| Crystal | Symmetry | Case | Theory | Result |
|---|---|---|---|---|
| tetragonal In5Ga2Sb7 | I-4m2 | S(Sb) (site 3 of 4), sublattice concentration 1/14 | r²SCAN | computed electronic gap between occupied and empty levels 0.000 eV |
| alpha-PbO2 | Pbcn | Zn substituting for Pb, 1 in 8 | HSE | computed electronic gap between occupied and empty levels 0.000 eV; cell spin magnetic moment 2 μB; maximum local spin moment 0.492 μB |